Calculated properties

Pb4CdTe5 [I4/mmm] by revTPSS -> cell volume per atom 32.9 A^3/atom
RbICl6 [R-3m] by r2SCAN (remark: doubtful: two programs disagree under PBEsol) -> calculated Eg 2.17 eV
CsTlPdSe2 [Imm2] by HSE06 -> calculated smallest direct gap 1.435 eV
In2Al4As3P3 [P3m1], (0001) biaxial strain, ε = -1.5% by HSE06 -> calculated smallest direct gap 1.847 eV, hole eff. mass (directional harmonic avg.) 0.296 m_e, E(ε) − E(0) 5.669 meV atom⁻¹, average in-plane stress (tensile positive) -2.567 GPa